1. tetragonal Ga5HfZr2 (I4mm, No. 107): DFT (r2SCAN) density of states N(E) averaged over approximately EF ± 0.2 eV 0.433 states/eV per atom
2. rhombohedral GaAl4CuO8 (R3m, No. 160): DFT-PBEsol enthalpy of formation -2.49 eV/atom
3. NbO2 (P63/mmc): r²SCAN+D3(BJ) crystal density 5.628 g/cm3, mean nearest-neighbor separation 2.068 Å, lattice parameter a 3.004 Å, c 18.86 Å, average nearest-neighbor distance at the 3-coordinate O site 2.068 Å [experimental value: NbO2 (tetragonal, I41/a): density = 5.9 g/cm³ (theoretical density)]
4. Tl2ZrCl4IBr (Cm): DFT (r2SCAN) mean nearest-neighbour distance of I 2.920 Å
5. orthorhombic ordered Ba0.25Sr0.5Ca0.25Se (Cmmm, No. 65), -1.5% equibiaxial strain in (010): DFT (r2SCAN) maximum first-shell Sr–neighbour separation r_max 3.162 Å, perpendicular strain ε⊥ along the (010) normal 0.509 %
6. B3 AlP, +1.5% shear deformation between [110] and [001]: DFT-PBEsol strain energy 0.858 meV per atom, shear stress component 0.895 GPa
7. SiZrCN (R3m), on the lattice of AlZrCN: DFT (r2SCAN) density of states N(E) averaged over approximately EF ± 0.2 eV 0.324 states/eV per atom, mean carrier speed at the Fermi energy 5.280 10⁵ m/s
8. trigonal Sn3Co2 (P-3m1, No. 164), same cell size and shape as Co2In3: DFT-PBEsol (remark: without LO-TO splitting) highest-frequency Γ mode without LO–TO splitting 216 cm^-1
9. HfGeO4 (I41/a), +1.2% uniaxial strain along [100]: hybrid DFT (HSE06) calculated minimum direct energy gap 6.251 eV
10. Ba2Ga2TaNbO10 (P-1), +1.2% biaxial strain in the (001) plane: DFT (LDA) calculated minimum direct energy gap 3.184 eV
11. tetragonal Al8CoSc2 (P4/mmm, No. 123): DFT (r2SCAN) phonon-induced electrical resistivity parallel to the basal plane at room temperature 9.439 μΩ·cm, phonon resistivity ρph parallel to c at room temperature 29.08 μΩ·cm, electron-phonon mass enhancement parameter λ 0.207, electron mean free path (EMFP) at room temperature 14.45 nm
12. rhombohedral ordered Ge0.5Si0.5C (R3m, No. 160), +1% [0001] uniaxial strain, lateral dimensions fixed: DFT-PBEsol strain energy 1.593 meV per atom, longitudinal stress in uniaxial tension (+) or compression (−) 4.470 GPa
13. cubic CrNb3C4 (Pm-3m, No. 221): DFT (r2SCAN) net spin moment 0.29 μB/atom
14. orthorhombic Ni4PtMn (Cmmm, No. 65), -0.75% strain applied along the [100] axis: SevenNet-l3i5 (machine-learned potential) V/N 12.0 Å³/atom
15. MgY3O (Pm-3m): DFT (r2SCAN) (remark: without LO-TO splitting) highest-frequency Γ mode without LO–TO splitting 355 cm^-1
16. tetragonal La3O4Cl (P4/mmm, No. 123): DFT (r2SCAN) (remark: doubtful) direction-averaged hole mass mh (harmonic mean) 1.821 mₑ
17. MgTe (F-43m), +2.4% biaxial strain in the (001) plane, other dimensions held: GLLB-SC calculated minimum direct energy gap 4.188 eV [experimental value: unstrained MgTe (zincblende, F-43m): band gap = 3.4 eV (direct, low temperature)]
18. tetragonal Mg2AgCa3 (P4/mmm, No. 123), same cell size and shape as Ca3AgIn2: DFT (r2SCAN) mean nearest-neighbor separation 3.246 Å, average nearest-neighbor distance at the 14-coordinate Mg site 3.540 Å
19. trigonal In2V3ZrC2 (P3m1, No. 156): PET-MAD-S 1.6 (machine-learned potential) enthalpy of formation -0.51 eV/atom
20. hexagonal ZnPdSr (P-6m2, No. 187): AM05 density of states N(E) averaged over approximately EF ± 0.2 eV 0.427 states/eV per atom, mean carrier speed at the Fermi energy 6.681 10⁵ m/s
21. tetragonal MoZrSi6 (P4/mmm, No. 123): PBEsol+SOC density of states N(E) averaged over approximately EF ± 0.2 eV 0.641 states/eV per atom, maximum spin magnetic moment on a single atom 0.218 Bohr magnetons, largest absolute orbital contribution to an atom's magnetic moment 0.008 Bohr magnetons
22. La2Ti2GeO9 (C2/m): DFT-PBEsol (remark: doubtful) average electron effective mass 2.23 mₑ
23. weberite-type TaLa3O7, -0.5% strain applied along the [100] axis: RS-DDH calculated minimum direct energy gap 5.681 eV [experimental value: unstrained TaLa3O7 (orthorhombic weberite, Cmcm): band gap = 4.6 eV]
24. hexagonal ZnSrSi (P6_3/mmc, No. 194): DFT (r2SCAN) (remark: doubtful) phonon-induced electrical resistivity parallel to the basal plane at room temperature 56.75 μΩ·cm, phonon resistivity ρph parallel to c at room temperature 239.8 μΩ·cm, electron-phonon mass enhancement parameter λ 0.174, electron mean free path (EMFP) at room temperature 10.19 nm